Calculated properties

r2SCAN predicts that GaBNP (space group Pmc21, #26) has a volume of 11.8 Å³ per atom.
RPA@r2SCAN predicts that RbPCl6 (space group C2/m, #12) (remark: doubtful: it includes the strain energy of another functional's geometry) has a heat of formation of -1.05 eV/atom.
PBEsol gives HfPt2Ni (space group P4/mmm, #123) an electronic DOS in a window of about ±0.4 eV centered on the Fermi energy of 0.276 states/eV per atom.
r2SCAN gives Rb2TeS2 (space group Cmc21, #36) ((001) plane strained biaxially by +1%) (remark: without LO-TO splitting) a highest phonon wavenumber at q = 0 (without LO–TO splitting) of 340 cm^-1.